Computed values

1. surface step Si3H8* + Br* → SiH3SiH2SiH2* + HBr* on the Si/Ti-terminated (131) surface of C54 TiSi2, indexed with a < b < c: rev-vdW-DF2 (remark: the saddle has no imaginary mode on a rigid slab; close to its periodic image, so may depend on the cell's size) Si-H bond length in the transition state (breaking bond) 2.52 Å, H···Br distance in the TS geometry (bond making) 1.51 Å, net charge on the adsorbate at the saddle point (Bader partitioning) -1.38 e, change in forward activation energy on including zero-point energy -0.04 eV
2. elementary step SiH2I2* → SiHI2* + H* on NbSi2(10-12) (Si termination) with CH3 pre-adsorbed at 7.8 per nm², slab area 1.53 × 10⁻¹⁴ cm² per cell: rev-vdW-DF2 (remark: the surface itself rearranges; the layer rearranges into a higher form than its reference, and a lower one may exist; may include a further rebuilding of the surface) Si-H bond length in the transition state (breaking bond) 1.93 Å, modulus of the imaginary harmonic frequency of the transition structure on a rigid slab 208 cm⁻¹, net charge on the adsorbate at the saddle point (Bader partitioning) -0.76 e, change in forward activation energy on including zero-point energy -0.11 eV
3. SiHCl3* → SiCl3* + H* on Cl-precovered, Si-terminated NiSi2(111) (8.7 Cl/nm²), slab area 1.15 × 10⁻¹⁴ cm² per cell: rev-vdW-DF2 (remark: the barrier may be too high, as the path starts above the reactants' lowest state; the surface itself rearranges; the layer rearranges into a higher form than its reference, and a lower one may exist) Si-H bond length in the transition state (breaking bond) 2.38 Å, modulus of the imaginary harmonic frequency of the transition structure on a rigid slab 929 cm⁻¹, net charge on the adsorbate at the saddle point (Bader partitioning) -0.42 e, change in forward activation energy on including zero-point energy -0.11 eV